Computed values

Cu on B's site in BN [F-43m] (charge +1, spin 3/2, about Td symmetry) was studied in r2SCAN on HSE06 geometries, where its total net spin on boron atoms equals -0.01 electrons, its total net spin on copper atoms equals 0.83 electrons and its total net spin on nitrogen atoms equals 2.18 electrons.